HSE06+D3(BJ) predicts that Cu3BiO4 in P6_3/mmc, hexagonal (remark: doubtful) has a net magnetization of 0.25 μ_B/atom.

r2SCAN predicts that Ti2Fe2Ir2SnAl in P-4m2, tetragonal (ε_[110] = -1%, uniaxial) has a net magnetization of 0.13 μ_B/atom.

LDA predicts that Li2MnCl4 in I-42m, tetragonal (+2.4% (001) biaxial strain, out-of-plane dimension fixed) has a net magnetization of 0.71 μ_B/atom.

r2SCAN+SOC gives infinite-layer YNiO2 in P4/mmm, tetragonal (remark: doubtful) a net magnetization of 0.22 μ_B/atom.